DFT results

MnBiVO5 in P1, Ag_Mn defect, site fraction 1/4 by r2SCAN -> ΔE_sub 3.42 eV